Sc2InGaO6 (P-3m1), +1.6% biaxial strain in the (0001) plane; GGA-PBEsol; strain normal to the (0001) plane -1.079 %
HgZrCO (P3m1); GGA-PBEsol; formation energy -0.54 eV/atom